First-principles data

We ran optB88-vdW//rev-vdW-DF2 on the reaction of Al(CH3)* with H* forming Al* and CH4* on Al/Co-terminated CoAl(110) (remark: the same calculation in rev-vdW-DF2 missed its lab check; a lower path, on which other bonds change too, may exist) and found that its barrier height from the separately adsorbed reactants is 2.09 eV.
When a Sn atom (in a molecule with no bond to the surface; bonded to 4 N) of intact adsorbed Sn(NMe2)4 on amorphous SiO2 with 4.1 OH per nm² (coverage 0.69 per nm²) is calculated with HSE06 ΔSCF on r²SCAN+rVV10 geometries (remark: its lab check passed, but had no case like this; one small patch, and a learned potential made the glass; the surface is metastable, as it has a lower form; its calibration, in a metal, may not carry over; at best metastable, as a reacted form is lower), the Sn 3d5/2 core-electron binding energy (CEBE) from the adsorbate-free substrate's vacuum level on a scale anchored to one measured line is 492.51 eV.
We ran r²SCAN on an O atom (bonded to 2 In, 1 Ga and 1 Zn; 3.54 Å from the defect) at an O vacancy holding one H (charge -1; as H on metal; the missing O was bonded to 2 In and 1 Zn; nearest metals In at 2.0 Å, In at 2.1 Å, Zn at 2.4 Å, Ga at 2.8 Å and Ga at 2.9 Å) in InGaZnO4 in the amorphous phase (remark: such values missed their lab check; a learned potential made the glass; metals trap two of the electrons, and in HSE06 such forms are almost never as stable as charge +1) and found that its ¹⁷O C_Q is -2.93 MHz and its electric field gradient asymmetry parameter is 0.33.
When tetrakis(ethylmethylamido)hafnium adsorbed on a full inhibitor layer of acetylacetone (enol) (bound by Hacac → C5H7O2* + ½ H2; 2.7 per nm²) on bare (110) face of tungsten (cell footprint 1.48 nm², gas pressure set to 10 Pa) is calculated with transition-state theory on rev-vdW-DF2//r²SCAN+rVV10 (remark: not checked against measurements; with estimated vibrations), the base-10 logarithm of the equilibrium fractional coverage of the intact adsorbate at 250 °C, without reactions is -10.3.
We ran r²SCAN with spin–orbit coupling + Boltzmann transport with a constant mean free path on Ag2La in #74 (r2SCAN-relaxed structure, a < b < c) (remark: not checked against measurements) and found that its transverse orbital magnetoresistance ratio averaged over three axes for field times mean free path of 100 T nm is 2.7 %, its transverse orbital magnetoresistance ratio averaged over three axes for field times mean free path of 1000 T nm is 67 %, its ordinary (orbital) longitudinal magnetoresistance averaged over three axes at a field–mean-free-path product of 100 T nm is 0.86 % and its ordinary (orbital) longitudinal magnetoresistance averaged over three axes at a field–mean-free-path product of 1000 T nm is 19 %.
We ran harmonic transition-state theory on rev-vdW-DF2 on CCHCHCCCH2CH2CO* dissociation into CCH2CH2CO* and CCHCHC* on Ru(0001) (remark: this method missed its lab check on barriers) and found that its log₁₀ of the forward rate constant kf (s⁻¹) at 200 °C is 7.1, its log₁₀ of the forward rate constant kf (s⁻¹) at 300 °C is 8.1, its log₁₀ of the forward rate constant kf (s⁻¹) at 400 °C is 8.8 and its log10 of the reverse rate constant in s⁻¹ at 300 °C, per site at unit coverages is 2.0.
When interstitial C at the Σ27 35.4° asymmetric GB (1 -4 1)/(-11 -4 5) in fcc Cu (site ranked 10 of 65 by stability with a machine-learned interatomic potential (1 = most stable), 1.23 solute atoms/nm²) is calculated with GGA-PBEsol (remark: not checked against measurements), the ΔE_seg (reference: solute at its most stable site in bulk Cu, negative = favourable) is -0.79 eV.
We ran r²SCAN+rVV10 on NH3 on p(2×1)-O/Mo(110), 0.5 ML O in threefold hollows (adsorbed as the whole molecule, 0.89 per square nanometre) (remark: not checked against measurements) and found that its adsorption energy (negative if bound) is -1.19 eV.
We ran r²SCAN molecular dynamics on a recoiling C atom in SiC in F-43m (bonded to 4 Si, 184-atom cell at 0 K, kicked along [0.32 -0.48 1], 26° from pointing at a bonded neighbour, on a line that passes 0.8 Å from the Si atom 1.7 Å ahead, one trajectory after a recoil of 39.1 eV) and found that its E_pot(t = 2.25 fs) − E_pot(perfect crystal) is 5.52 eV, its E_pot(t = 3.16 fs) − E_pot(perfect crystal) is 11.64 eV, its E_pot(t = 5.16 fs) − E_pot(perfect crystal) is 18.50 eV, its E_pot(t = 7.05 fs) − E_pot(perfect crystal) is 11.48 eV, its E_pot(t = 10.97 fs) − E_pot(perfect crystal) is 13.39 eV and its E_pot(t = 15.82 fs) − E_pot(perfect crystal) is 19.41 eV.
When the iron–iodine neutral-atom pair in isolation (spin treatment: unrestricted, state: lowest found) is calculated with scalar-relativistic r²SCAN, the mean-square total spin ⟨S²⟩ at a distance of 1.3 Å is 3.76, the mean-square total spin ⟨S²⟩ at a distance of 1.4 Å is 3.77, the mean-square total spin ⟨S²⟩ at a distance of 1.5 Å is 3.77, the mean-square total spin ⟨S²⟩ at a distance of 1.6 Å is 3.77, the mean-square total spin ⟨S²⟩ at a distance of 1.8 Å is 3.77 and the mean-square total spin ⟨S²⟩ at a distance of 2 Å is 3.78.
When La_Hf in monoclinic HfO2 (total magnetization (μB): 2 for q = +1, 1 for q = 0) is calculated with DD-r²SCAN (remark: the same atoms are lower as another defect; the host also self-traps holes; such values missed their lab check), the vertical hole photoionization energy of the defect in charge state +1 is 2.25 eV.
When an O atom (neighbours Zn at 1.95 Å (which has 5 O), Zn at 2.04 Å (5 O), In at 2.15 Å (5 O), In at 2.27 Å (5 O); 2.74 Å from the defect) at interstitial H (charge -1; as H on metal; nearest metals In at 1.8 Å, Zn at 2.2 Å, Zn at 2.5 Å, Zn at 3.2 Å and In at 3.3 Å) in a-In–Ga–Zn–O with cation ratio In:Ga:Zn = 5:1:6 is calculated with r²SCAN (remark: not checked against measurements; a learned potential made the glass; usually not the lowest form at this charge; without the cell's charged background, about 0.2 eV higher per unit of positive charge; with the core hole its sign may differ), the ΔEB(O 1s, initial state) with respect to the pristine-film O average is -0.65 eV and the initial-state O 1s core-level binding energy shift relative to the same atom in the defect-free structure is -0.51 eV.
When the gas-phase reaction HfCp(NMe2)3 → HfCp(NMe2)2 + NMe2 is calculated with CCSD(T)//PBE0-D3(BJ) (remark: not checked against measurements), the bond dissociation enthalpy at 298 K is 381.8 kJ/mol.
When Si_Al in RhAl(110) (Al/Rh-terminated, site depth 2.2 Å) is calculated with rev-vdW-DF2, the Si height above the topmost atoms of the clean surface is -2.17 Å, the Si offset from the lattice site is 0.01 Å, the Si–Rh nearest-neighbour distance is 2.41 Å, the net Bader charge of Si is 0.84 e and the maximal displacement magnitude among host atoms is 0.07 Å.
When MoO2⁺ formation from gas-phase MoO3 (e⁻ + MoO3 → MoO2⁺ + O + 2e⁻) is calculated with PBE0-D3(BJ)//ωB97X-D3(BJ) (remark: not checked against measurements), the thermodynamic threshold energy at 0 K is 14.39 eV.
We ran DLPNO-CCSD(T)/CBS//B3LYP-D4 plus ωB97M-V/SMD solvation on the reaction H2O2 + Si(GeH3)(SiH3)2(SiH2OH) → H2O + Si(GeH3)(SiH3)2(OSiH2OH) in aqueous solution (undissociated solutes at 1 mol L⁻¹ in pure water, no explicit solvent molecules) (remark: checked against only a few measurements) and found that its ΔG_rxn at 25 °C is -506.7 kJ/mol.